Simulation summary

[HSE06] Hf₂Ti₂AsSb [I4mm]: calculated VBM–CBM gap = 0.00 eV
[PBEsol] MgSnPAs [I2₁2₁2₁]: bulk modulus B = 55 GPa